1. ZrHfBr4Cl4 in P2, No. 3: PBE+D3(BJ) formation energy from the elements -1.8 eV per atom
2. Ni6IrCoGe4Si4 in Pm, No. 6: PET-OMat-S (machine-learned potential) formation energy from the elements -0.4 eV per atom
3. Ga4SbP3 in P-43m, No. 215: DFT-r2SCAN formation energy from the elements -0.4 eV per atom
4. AlCuPt in Ima2, No. 46: SevenNet-0 (machine-learned potential) (remark: doubtful: it relaxed to a cell whose proportions differ from the given one's by over 8%) formation energy from the elements -0.5 eV per atom
5. MoWTe4 in Pmmn, No. 59, 2D sheet, 1 layer: SevenNet-l3i5 (machine-learned potential) (remark: doubtful: it includes the strain energy of another functional's geometry) formation energy from the elements -0.2 eV per atom
6. CuCo3 in Pm-3m, No. 221: DFT-PBEsol (remark: doubtful: it includes the strain energy of another functional's geometry) formation energy from the elements 0.1 eV per atom
7. WAs in P6_3mc, No. 186: DFT (LDA) (remark: doubtful: it includes the strain energy of another functional's geometry) formation energy from the elements 0.4 eV per atom
8. beta-BiKS2: DFT (LDA) (remark: doubtful: it includes the strain energy of another functional's geometry) formation energy from the elements -0.9 eV per atom